formula & case & theory & remark & nearest-neighbor distance from the molecule's Ni to surface Ru [Å] & nearest-neighbor distance from the molecule's O to surface Ru [Å] & nearest-neighbor distance from the molecule's N to surface Ru [Å] & maximum Ni-N bond elongation upon adsorption [%] & net molecular charge in the adsorbed state (Bader partitioning) [e] \\
\hline
Ru(0001) (clean surface) & bis(1-dimethylamino-2-propoxo)nickel adsorbed, 1.57 nm² cell & r2SCAN+rVV10 & the adsorbed molecule has a nearly broken bond & 2.52 & 2.15 & 2.33 & 115 & -0.36 \\